Simulation summary

## low-density amorphous InGaZnO4 (5.53 g/cm³), In atom (bonded to 5 O; 2.87 Å from the defect) at an O vacancy holding one H (charge -1; as H on metal; the missing O was bonded to 2 In and 1 Ga; nearest metals In at 1.4 Å, In at 2.1 Å, Ga at 2.7 Å, Ga at 3.2 Å and Zn at 3.2 Å)
r²SCAN results
remark: not checked against measurements; a learned potential made the glass; it may ionize in a larger cell; metals trap two of the electrons, and in HSE06 such forms are almost never as stable as charge +1; without the cell's charged background, about 0.2 eV higher per unit of positive charge; with the core hole its sign may differ
initial-state In 1s binding-energy shift (relative to its element's mean in the defect-free film): 0.01 eV
initial-state In 1s binding-energy shift (relative to the same atom without the defect): -0.04 eV

## polar orthorhombic (Pca21) HfO2 with Sr on 3.12% of the cation sites and compensating vacancies on 1.56% of the O sites, (001) film at +3% biaxial strain, one quasi-random Hf31SrO63 cell, uniform polarization reversal with oxygen crossing the cation planes, through Pbcm
r²SCAN+rVV10 results
remark: this method missed its lab check; real films switch at far lower fields
intrinsic coercive field from the path's steepest slope (forward): 16.9 MV/cm
intrinsic coercive field from the path's steepest slope (backward): 16.8 MV/cm

## HF2⁻-mediated Si–Ge bond scission in the SiGe model cluster SiH2(GeH3)-GeH3 in water, 3 further explicit waters, etchant at 1 mol/L, associative path
ωB97M-V/SMD//B3LYP-D4 results
remark: this method missed its lab check
electronic energy of the fourth transition state relative to the separated reactants (2 H transfers): 22.0 kJ/mol
electronic energy of the product complex relative to the separated reactants: -105.8 kJ/mol

## indium gallium oxide (amorphous, 3 In per 1 Ga), In atom (bonded to 5 O; to 6 O without the defect; 2.45 Å from the defect) at an O vacancy (charge +2; the missing O was bonded to 2 In and 1 Ga; nearest metals In at 2.4 Å, In at 2.5 Å, Ga at 3.0 Å, In at 3.2 Å and Ga at 3.4 Å)
r²SCAN results
remark: such values missed their lab check, which had only other elements; a learned potential made the glass
quadrupole coupling C_Q of ¹¹⁵In: 238 MHz
field-gradient asymmetry η: 0.65

## hydroxyl-terminated monoclinic HfO2(-111) with 2.3 terminal and 2.3 bridged OH per nm² plus 2.3 coadsorbed H2O per nm², band of the bend of OH bonded to Hf (3 modes per cell), 1.3 nm² cell
GGA-PBEsol results
remark: not checked against measurements
infrared intensity (per cell, field normal to the surface): 91 km/mol

## 4H-SiC (P63mc, hexagonal), As-vacancy pair (As_Si–V_C), on the hexagonal site of C and the hexagonal site of Si, net spin 0 μB at charge +1 and 1 μB at charge 0
r²SCAN results
remark: the carrier changes its orbital on the way; from an extrapolated curve; such barriers missed their lab check, and real ones can be far lower
classical capture barrier from the configuration-coordinate curves (electron capture at charge +1): 0.08 eV

## La-incorporated HfO2/SiO2 on Si(001), mean line of the regular Si atoms inside the amorphous SiO2 on the channel's upper face in a stack
PBEsol ΔSCF on HSE06 geometries results
remark: one small model of the interface; the frozen core made Si's shifts 12% too large in test molecules; includes this model's interface dipole
core-level Si 2p binding-energy shift (relative to the mean line inside the Si): 3.49 eV

## (2×2)-O/Ru(0001) (0.25 ML, hcp hollow), N atom (bonded to 2 C and Si) of intact adsorbed SiMe3(NEt2), coverage 0.99 per nm²
r²SCAN ΔSCF on r²SCAN+rVV10 geometries results
remark: not checked against measurements; the hole is probably overscreened in this small cell
core-level N 1s binding-energy shift (relative to N bonded to 2 C and Si in gaseous SiMe3(NEt2), after adding the adsorbate-free surface's work function): -0.15 eV
final-state (screening) part of the N 1s shift (relative to N bonded to 2 C and Si in gaseous SiMe3(NEt2), after adding the adsorbate-free surface's work function): -1.67 eV

## amorphous Al2O3 with 7.2 OH per nm², full inhibitor layer of butanoic acid (bound by nPrCOOH + OH* → C4H7O2* + H2O), 1.11 nm² cell, 4.5 molecules per nm²
r²SCAN+rVV10 results
remark: one patch of a glass that a learned potential made; the slab has a lower form
highest occupied level of the slab (relative to vacuum): -5.46 eV
lowest unoccupied level of the slab (relative to vacuum): -1.36 eV

## the gas-phase reaction WO2H2 → WO2H + H
a collision-limit estimate on r²SCAN-D4//PBE0-D3(BJ) results
remark: not checked against measurements
log10 of an upper bound on the high-pressure rate constant in s⁻¹ (200 °C): -19.6
log10 of an upper bound on the high-pressure rate constant in s⁻¹ (300 °C): -13.2
log10 of an upper bound on the high-pressure rate constant in s⁻¹ (400 °C): -8.7

## dissociation of adsorbed H2 into 2 adsorbed H atoms on Rh(111) at an I precoverage of 6.0 nm⁻², 1.01 nm² cell
rev-vdW-DF2 results
remark: this method missed its lab check on clean surfaces' barriers
activation barrier from the adsorbed reactant: 0.03 eV
reverse activation barrier from the separately adsorbed products: 0.37 eV
energy of the transition state relative to the gas-phase reactant: -0.25 eV
energy of the transition state less that on the clean surface, both relative to the gas: 0.20 eV

## O-terminated TiN(111) (1 ML of O on the sites of the next N layer, with H on one third of the O atoms), Cl atom (bonded to B; accepting an H bond from O; one of 3 alike) of intact adsorbed BCl3, coverage 1.08 per nm²
RPBE ΔSCF on r²SCAN+rVV10 geometries results
remark: not checked against measurements; an idealized termination
core-level Cl 2p3/2 binding-energy shift (relative to Cl bonded to B in gaseous BCl3, after adding the adsorbate-free surface's work function): -4.11 eV